- zirconium silicate (ZrSiO$_4$) in I4$_1$/amd, La substitutional on Zr, charge +1, spin 1, about C1 symmetry, nucleus: O with 1 Si at 1.66 Å and 2 Zr at 2.23 to 2.29 Å, 5.67 Å from the atom with the most spin: r²SCAN on HSE06 geometries (remark: the defect's images may have set the spin's place) local spin population from Voronoi analysis 0.296 electrons
- monoclinic hafnium oxide, S substitutional on O adjacent to a Ta substitutional on Hf, charge 0, spin 1/2, on the O site with 3 Hf at a mean 2.08 Å, about C1 symmetry, nucleus: S with 1 Ta at 2.32 Å, 2 Hf at 2.38 to 2.53 Å and 1 O at 2.66 Å, part of the defect, 2.32 Å from the atom with the most spin: r²SCAN on HSE06 geometries local spin population from Voronoi analysis 0.032 electrons
- 4H-SiC in P63mc, B on Si's site next to F on C's site, 4H polytype, charge +1, spin 1/2, on the hexagonal site of Si and the quasi-cubic site of C, about C1 symmetry, nucleus: Si with 4 C at 1.88 to 1.89 Å, 2.9 Å from the atom with the most spin: DD-PBE0 on HSE06 geometries (remark: this charge is never the stable one) local spin population from Voronoi analysis 0.029 electrons
- zinc blende gallium arsenide in F-43m, Pt substitutional on Ga, charge 0, spin 3/2, about Td symmetry, nucleus: Ga with 4 As at 2.45 to 2.46 Å, 3.99 Å from the atom with the most spin, mean of 12 alike: DD-PBE0 on HSE06 geometries (remark: the ground state is unsure) local spin population from Voronoi analysis 0.028 electrons